Simulation summary

FeCoHfSi2 (100) (space group I-4m2, #119) (7.5-Å-thick slab) was studied in HSE06 hybrid DFT, where its electronic DOS in a window of about ±0.2 eV centered on the Fermi energy equals 0.383 states/eV per atom.

A (10-10)-oriented film of PrCd2 (~9 Å thick) was studied in DFT-LDA, where its electronic DOS in a window of about ±0.2 eV centered on the Fermi energy equals 3.853 states/eV per atom, its spin polarisation near the Fermi level equals 72.97 % and its largest on-site spin moment equals 2.393 Bohr magnetons.

Within DFT-LDA, a (010)-oriented film of Ti3V2C5 (~8 Å thick) is found to have an electronic DOS in a window of about ±0.2 eV centered on the Fermi energy of 0.276 states/eV per atom.

Within HSE06 hybrid DFT, ZrTiN (space group C2/m) is found to have an electronic DOS in a window of about ±0.2 eV centered on the Fermi energy of 0.521 states/eV per atom.

Within DFT (PBEsol), HfCuGeSi (space group P4/nmm) is found to have an electronic DOS in a window of about ±0.2 eV centered on the Fermi energy of 0.382 states/eV per atom, a shear modulus (VRH average) of 86.70 GPa, an aggregate Young's modulus Y (VRH) of 215.7 GPa, an elastic tensor component C11 of 232.9 GPa, an elastic tensor component C12 of 100.5 GPa and an elastic tensor component C13 of 98.69 GPa.

Within DFT-LDA, SrYSb (001) (space group I4/mmm, #139) (8.6-Å-thick slab) is found to have an electronic DOS in a window of about ±0.2 eV centered on the Fermi energy of 0.990 states/eV per atom.

Within DFT-LDA, Y3CuAl3Ge2 (10-10) (space group P-62m, #189) (18.1-Å-thick slab) is found to have an electronic DOS in a window of about ±0.2 eV centered on the Fermi energy of 0.426 states/eV per atom.

TaMo2 (110) (space group P4/mmm, #123) (9.0-Å-thick slab) was studied in HISS (remark: doubtful), where its electronic DOS in a window of about ±0.2 eV centered on the Fermi energy equals 0.530 states/eV per atom.

Within DFT-LDA, CrRuIrGa (110) (space group F-43m, #216) (8.4-Å-thick slab) (remark: not the ground state) is found to have an electronic DOS in a window of about ±0.2 eV centered on the Fermi energy of 1.079 states/eV per atom, a spin polarisation near the Fermi level of 49.54 % and a largest on-site spin moment of 2.281 Bohr magnetons.

Within HSE06 hybrid DFT, HfTaNb (100) (space group I4mm, #107) (5.0-Å-thick slab) (remark: doubtful) is found to have an electronic DOS in a window of about ±0.2 eV centered on the Fermi energy of 0.758 states/eV per atom.

A (100) film of VGeSb (about 7 Å thick (on the ordered crystal's own axes)) was studied in DFT-LDA, where its electronic DOS in a window of about ±0.2 eV centered on the Fermi energy equals 0.778 states/eV per atom, its spin polarisation near the Fermi level equals 4.89 % and its largest on-site spin moment equals 1.183 Bohr magnetons.

Within r2SCAN+D3(BJ), a sheet of Nb2Se3 (space group P3m1) (2 layers) is found to have an electronic DOS in a window of about ±0.2 eV centered on the Fermi energy of 0.455 states/eV per atom.